First-principles data

At the HSE06 on r2SCAN+rVV10 geometries level, Ba-doped monoclinic Hf$_{0.5}$Zr$_{0.5}$O$_2$ (P21/c) with Ba on 6.25% of cation sites and charge-compensating vacancies on 3.12% of O sites (lattice-matched to the polar phase's (001) plane under 0% biaxial strain, own minimum-energy orientation, cation disorder from a single Hf$_{15}$Zr$_{15}$Ba$_2$O$_{62}$ SQS) (remark: not checked against measurements) shows an energy relative to the polar o-phase (Pca2_1) film of -28.4 meV per formula unit. According to HSE06 on r2SCAN+rVV10 geometries, substitutional silicon at the Hf site in the 180° polarization domain wall lying on (010) in Pca2_1 HfO$_2$ (tetragonal pattern retained, polar layers in registry, +1% biaxial strain perpendicular to the polar axis, charge state 0, defect at fractional (0, 0, 0) of the non-polar parent, 53 Å² of wall area per defect, wall motion with oxygen remaining inside its cation tetrahedron) (remark: not checked against measurements) has an energy barrier for moving the defect-free domain wall over the same wall area of 0.318 eV.